formula	space group	system	functional	remark	Q at fixed vacancy concentration [eV]
Ir1 Si1	Pnma	vacancy-assisted Au migration, substitutional on the Si site, paired with a Si vacancy, b < a < c setting	optB86b-vdW on r²SCAN geometries	the same calculation in r2SCAN missed its lab check	0.50
ScAl	Pm-3m	Hf migration by the vacancy mechanism, on Sc's site, paired with a vacancy of Sc	optB86b-vdW on r²SCAN geometries	the same calculation in r2SCAN missed its lab check; the whole cell distorts, so it may depend on the cell's size	1.63
ZrC	Fm-3m	Sb migration by the vacancy mechanism, on C's site, paired with a vacancy of C	RPBE on r²SCAN geometries	the same calculation in r2SCAN missed its lab check	2.93
MoSi2	I4/mmm	Rh migration by the vacancy mechanism, starting from Rh on Si's site and a vacancy of Si, whose lowest pair has Rh moved to Mo's site	r2SCAN	this method missed its lab check; may not be converged with the cell's size; an upper bound	0.34
C1 N1 Ti2	I4_1/amd	vacancy-assisted Sc migration, ordered compound, not a random alloy, X_Ti–V_Ti pair (X = migrating atom)	optB86b-vdW on r²SCAN geometries	the same calculation in r2SCAN missed its lab check	4.50
Al1 Rh1	Pm-3m	vacancy-assisted Li migration, substitutional on the Al site, paired with V_Al	RPBE on r²SCAN geometries	the same calculation in r2SCAN missed its lab check; may not be converged with the cell's size	2.20
MoC	P-6m2	Sn migration by the vacancy mechanism, on C's site, paired with a vacancy of C	r2SCAN	this method missed its lab check; an upper bound	2.63
Co1 Si2	Fm-3m	vacancy-assisted Cd migration, substitutional on the Si site, paired with V_Si	optB86b-vdW on r²SCAN geometries	the same calculation in r2SCAN missed its lab check; a structure wasn't relaxed in its final electronic state	0.75
Si2 Zr1	Cmcm	vacancy-assisted Mg migration, replacing Si, paired with a vacancy on the Si sublattice, axis lengths c < a < b	optB86b-vdW on r²SCAN geometries	the same calculation in r2SCAN missed its lab check	1.15
C1 Hf1	Fm-3m	vacancy-assisted Rh migration, substitutional on the Hf site, paired with V_Hf	PBEsol on r²SCAN geometries	the same calculation in r2SCAN missed its lab check; a lower path may be missing	2.99
Al1 C1 Ta2	P6_3/mmc	vacancy-assisted vanadium migration, substitutional on the Al site, paired with V_Al	r2SCAN	this method missed its lab check	1.23
Ru1 Ti1	Pm-3m	vacancy-assisted Os migration, substitutional on the Ti site, paired with V_Ti	r2SCAN	this method missed its lab check; may not be converged with the cell's size; an upper bound	2.64
Al1 Os1	Pm-3m	vacancy-assisted Ti migration, substitutional on the Al site, paired with V_Al	PBEsol on r²SCAN geometries	the same calculation in r2SCAN missed its lab check	4.39
N1 V1	P-6m2	vacancy-assisted Rh migration, on the V sublattice, in a pair with one V vacancy	r2SCAN	this method missed its lab check	2.10
N1 Nb1	P-6m2	vacancy-assisted Pd migration, substitutional on the Nb site, paired with V_Nb	optB86b-vdW on r²SCAN geometries	the same calculation in r2SCAN missed its lab check	2.09
Al1 C1 Ti2	P6_3/mmc	vacancy-assisted Mg migration, substitutional on the Al site, paired with V_Al	r2SCAN	this method missed its lab check	0.87
HfN	Fm-3m	Bi migration by the vacancy mechanism, on Hf's site, paired with a vacancy of Hf	r2SCAN	this method missed its lab check	4.02
C1 W2	P-31m	vacancy-assisted Fe migration, substitutional on the W site, paired with V_W	optB86b-vdW on r²SCAN geometries	the same calculation in r2SCAN missed its lab check	2.36
RuSi	Pm-3m	Rh migration by the vacancy mechanism, on Ru's site, paired with a vacancy of Ru	r2SCAN	this method missed its lab check; an upper bound; sensitive to the numerical settings	4.04
C1 Nb1	Fm-3m	vacancy-assisted In migration, substitutional on the C site, paired with V_C	r2SCAN	this method missed its lab check	2.80
Al1 Ir1	Pm-3m	vacancy-assisted Na migration, substitutional on the Ir site, paired with V_Ir	r2SCAN	this method missed its lab check; the ideal crystal is unstable in this method; an upper bound	5.16
Ni1 Si2	Fm-3m	vacancy-assisted Au migration, substitutional on the Si site, paired with V_Si	r2SCAN	this method missed its lab check	1.61
TiSi	Pnma	Cu migration by the vacancy mechanism, on Si's site, paired with a vacancy of Si, axes b < c < a	optB86b-vdW on r²SCAN geometries	the same calculation in r2SCAN missed its lab check; an upper bound	2.80
Mo3 Si1	Pm-3n	vacancy-assisted Ni migration, substitutional on the Mo site, paired with V_Mo	PBEsol on r²SCAN geometries	the same calculation in r2SCAN missed its lab check; an upper bound	1.68